* AlGa2PS3 in Cm, No. 8: evGW@r2SCAN calculated VBM–CBM gap 3.02 eV
* AgCo4 in I4/m, No. 87, -1.5% isotropic strain within the (001) plane: DFT-r2SCAN D(E) averaged from about 0.2 eV below to about 0.2 eV above E_F 0.790 states/eV per atom, spin polarization near the Fermi level -68.74 %, max. atomic spin moment m_s 1.881 Bohr magnetons
* ordered In0.5Ga0.5Bi in C2/m, No. 12, +2.4% isotropic strain within the (001) plane: LAK D(E) averaged from about 0.2 eV below to about 0.2 eV above E_F 0.342 states/eV per atom
* ordered AlAs0.75Sb0.25 in P-4m2, No. 115: GFN1-xTB (tight binding) volume 22.6 Å3/atom